formula & case & theory & remark & result \\
\hline
an adlayer of atomic F on Si-terminated TiSi(210) (axes b < c < a) & 0.97 nm² cell & RPBE//rev-vdW-DF2 & not checked against measurements & adsorbate formation energy averaged over the layer, 1.0 nm⁻², with the chemical potential set by F$_{2}$(g) -3.93 eV; adsorbate formation energy averaged over the layer, 4.1 nm⁻², with the chemical potential set by F$_{2}$(g) -3.85 eV \\
O-adsorbed RhSi(011) (MnP-type, Si-terminated, axes b < a < c) & periodic surface cell of 1.58 square nanometres & r2SCAN+rVV10//rev-vdW-DF2 & not checked against measurements; the surface itself rearranges; at best metastable in rev-vdW-DF2; lies above a mixture of thinner and denser layers in rev-vdW-DF2; may be far too high, as forms that rebuild the surface were set aside & adsorbate formation energy averaged over the layer, 12.6 nm⁻², with the chemical potential set by O$_{2}$(g) -2.59 eV \\
HCOO(ads) on Rh(111) & periodic surface cell of 1.01 square nanometres & optB88-vdW//rev-vdW-DF2 & - & average formation energy ΔE$_{form}$ per adsorbed species at 8.9 adsorbates/nm², with gaseous H$_{2}$O, CH$_{4}$ and H$_{2}$ as references 1.33 eV; average formation energy ΔE$_{form}$ per adsorbed species at 9.9 adsorbates/nm², with gaseous H$_{2}$O, CH$_{4}$ and H$_{2}$ as references 1.64 eV \\
an adlayer of atomic N on Al/Ni-terminated NiAl(110) & 0.94 nm² cell & rev-vdW-DF2 & not checked against measurements; the surface itself rearranges; at best metastable in rev-vdW-DF2 & adsorbate formation energy averaged over the layer, 12.8 nm⁻², with the chemical potential set by N$_{2}$(g) -0.05 eV; adsorbate formation energy averaged over the layer, 13.8 nm⁻², with the chemical potential set by N$_{2}$(g) 0.02 eV \\
layer of adsorbed C5H5 on the N/Ti-terminated TiN(100) slab & periodic surface cell of 1.07 square nanometres & RPBE//rev-vdW-DF2 & not checked against measurements; a forced packing, past saturation & average formation energy per adsorbed species at 4.7 per square nanometre, relative to CH$_{4}$ and H$_{2}$ in the gas phase 7.55 eV; average formation energy per adsorbed species at 5.6 per square nanometre, relative to CH$_{4}$ and H$_{2}$ in the gas phase 8.03 eV \\
an adlayer of CH on Si-terminated PtSi(011) (axes b < a < c) & 1.58 nm² cell & rev-vdW-DF2 & not checked against measurements; the surface itself rearranges; the thin slab's top layer has slid & average formation energy per adsorbed species at 10.8 per square nanometre, relative to CH$_{4}$ and H$_{2}$ in the gas phase 2.02 eV \\
EtCp/Mo(110) & periodic surface cell of 1.12 square nanometres & optB88-vdW//rev-vdW-DF2 & not checked against measurements; at best metastable in rev-vdW-DF2; a forced packing, past saturation & average formation energy per adsorbed species at 4.5 per square nanometre, relative to CH$_{4}$ and H$_{2}$ in the gas phase 5.98 eV \\
an adlayer of CH3O on Si-terminated tetragonal WSi2(112) & 1.24 nm² cell & optB88-vdW//rev-vdW-DF2 & not checked against measurements & average formation energy ΔE$_{form}$ per adsorbed species at 0.8 adsorbates/nm², with gaseous CH$_{4}$, H$_{2}$O and H$_{2}$ as references -0.49 eV; average formation energy ΔE$_{form}$ per adsorbed species at 2.4 adsorbates/nm², with gaseous CH$_{4}$, H$_{2}$O and H$_{2}$ as references -0.48 eV; average formation energy ΔE$_{form}$ per adsorbed species at 4.8 adsorbates/nm², with gaseous CH$_{4}$, H$_{2}$O and H$_{2}$ as references -0.49 eV \\
P adatom layer on IrAl(110) terminated by both Al and Ir atoms & periodic surface cell of 1.02 square nanometres & RPBE//rev-vdW-DF2 & not checked against measurements & average formation energy per adsorbed species at 13.7 per square nanometre, relative to PH$_{3}$ and H$_{2}$ in the gas phase -0.30 eV; average formation energy per adsorbed species at 15.6 per square nanometre, relative to PH$_{3}$ and H$_{2}$ in the gas phase -0.20 eV \\
an adlayer of Cp on Si-terminated ZrSi2(021) (axes c < a < b) & 0.92 nm² cell & r2SCAN+rVV10//rev-vdW-DF2 & not checked against measurements & average formation energy per adsorbed species at 1.1 per square nanometre, relative to CH$_{4}$ and H$_{2}$ in the gas phase 5.70 eV; average formation energy per adsorbed species at 2.2 per square nanometre, relative to CH$_{4}$ and H$_{2}$ in the gas phase 5.87 eV; average formation energy per adsorbed species at 3.3 per square nanometre, relative to CH$_{4}$ and H$_{2}$ in the gas phase 6.19 eV; average formation energy per adsorbed species at 4.4 per square nanometre, relative to CH$_{4}$ and H$_{2}$ in the gas phase 6.36 eV \\
an adlayer of MoCp on Mo/Si-terminated tetragonal MoSi2(110) & 1.25 nm² cell & r2SCAN+rVV10//rev-vdW-DF2 & not checked against measurements; lies above a mixture of thinner and denser layers in rev-vdW-DF2 & E$_{f}$ per adsorbate at 1.6 nm⁻² (average, referenced to Mo(s), CH$_{4}$(g) and H$_{2}$(g)) 5.40 eV \\
I adatom layer on NiSi(111) terminated by both Ni and Si atoms & periodic surface cell of 1.16 square nanometres & RPBE//rev-vdW-DF2 & not checked against measurements; at best metastable in rev-vdW-DF2 & adsorbate formation energy averaged over the layer, 8.6 nm⁻², with the chemical potential set by I2(g) -0.29 eV \\
atomic Al adsorbed on Al-terminated Al$_{3}$Ta(110) & periodic surface cell of 1.4 square nanometres & optB88-vdW//rev-vdW-DF2 & not checked against measurements & average formation energy per adsorbed species at 0.7 per square nanometre, referred to solid aluminum 0.22 eV; average formation energy per adsorbed species at 17.2 per square nanometre, referred to solid aluminum -0.03 eV \\
an adlayer of SiH3 on Ru(0001) & 1.02 nm² cell & r2SCAN+rVV10//rev-vdW-DF2 & - & average formation energy per adsorbed species at 1.0 per square nanometre, relative to SiH$_{4}$ and H$_{2}$ in the gas phase -2.98 eV; average formation energy per adsorbed species at 5.9 per square nanometre, relative to SiH$_{4}$ and H$_{2}$ in the gas phase -2.68 eV; average formation energy per adsorbed species at 6.9 per square nanometre, relative to SiH$_{4}$ and H$_{2}$ in the gas phase -2.37 eV \\
an adlayer of CH on Ir(111) & 1.03 nm² cell & r2SCAN+rVV10//rev-vdW-DF2 & - & average formation energy per adsorbed species at 1.0 per square nanometre, relative to CH$_{4}$ and H$_{2}$ in the gas phase 0.41 eV; average formation energy per adsorbed species at 3.9 per square nanometre, relative to CH$_{4}$ and H$_{2}$ in the gas phase 0.52 eV; average formation energy per adsorbed species at 5.8 per square nanometre, relative to CH$_{4}$ and H$_{2}$ in the gas phase 0.61 eV; average formation energy per adsorbed species at 7.8 per square nanometre, relative to CH$_{4}$ and H$_{2}$ in the gas phase 0.69 eV; average formation energy per adsorbed species at 9.7 per square nanometre, relative to CH$_{4}$ and H$_{2}$ in the gas phase 0.78 eV; average formation energy per adsorbed species at 11.6 per square nanometre, relative to CH$_{4}$ and H$_{2}$ in the gas phase 0.89 eV \\
IrSi(011) (axes b < a < c), Si-terminated, with an atomic F adlayer & periodic surface cell of 1.57 square nanometres & r2SCAN+rVV10//rev-vdW-DF2 & not checked against measurements; the surface itself rearranges; may be far too high, as forms that rebuild the surface were set aside & adsorbate formation energy averaged over the layer, 7.6 nm⁻², with the chemical potential set by F$_{2}$(g) -4.05 eV \\